DFT results

Compound	Space group	Method	Remark	RPBE energy barrier for CO dissociation from the molecularly adsorbed state [eV]	Final-state energy E$_{FS}$ for CO dissociation (adjacent fragments, RPBE) [eV]
RuMnLu(101) surface	#74	RPBE	on (101), C next to Lu, Mn and Ru, O to Lu and Mn	0.79	-2.86